{"compound": "ScAl7N8", "space_group": "Cm", "system": "titanium at an interstitial site (Ti(i)), chemically ordered alloy", "method": "r²SCAN", "remark": "the spin is unsure; a lower state may be missing", "unpaired electrons (charge +4)": 0.0, "unpaired electrons (charge +3)": 1, "unpaired electrons (charge +2)": 2, "unpaired electrons (charge +1)": 3, "unpaired electrons (charge -1)": 1, "unpaired electrons (charge -3)": 1}
{"compound": "Al7BN8", "space_group": "Cm", "system": "interstitial C, an ordered alloy", "method": "r²SCAN", "remark": "the spin is unsure; a lower state may be missing", "unpaired electrons (charge +4)": 0.0, "unpaired electrons (charge +2)": 0.0, "unpaired electrons (charge 0)": 0.0, "unpaired electrons (charge -1)": 1, "unpaired electrons (charge -2)": 0.0, "local moment on the C atom (charge -1, in its PAW sphere) [μB]": 0.34}
{"compound": "GaAl3P4", "space_group": "P-43m", "system": "bismuth substituting for phosphorus (Bi(P)), chemically ordered alloy", "method": "r²SCAN", "unpaired electrons (charge +1)": 1, "unpaired electrons (charge 0)": 0.0, "local moment on the Bi atom (charge +1, in its PAW sphere) [μB]": 0.31}
{"compound": "B-Nb2O5", "space_group": "C2/c", "system": "H on O's site, on the 8f site with 2 Nb neighbours at a mean 1.94 Å", "method": "r²SCAN", "unpaired electrons (charge +1)": 0.0, "unpaired electrons (charge 0)": 1}